Computed values

Q: What does r²SCAN+U give for MnO2H (space group #43)?
A: The heat of formation is -1.69 eV per atom.
As measured, MnO2H (monoclinic, P21/c) has a formation enthalpy of -577 kJ/mol (298 K).

Task: estimate the r2SCAN result for D022 Pd3Nb.
Answer: heat of formation -0.44 eV per atom

Q: What does r2SCAN give for V2O5 (space group #35)?
A: The heat of formation is -2.44 eV per atom.
Experiment gives V2O5 (Pmmn) a formation enthalpy of -1552.4 kJ/mol.

Task: estimate the r2SCAN result for PdYbAs (space group #194).
Answer: heat of formation -1.15 eV per atom